Computed values

Task: estimate the r2SCAN meta-GGA result for Al3NP2 (space group Imm2).
Answer: volume 16.5 Å³/atom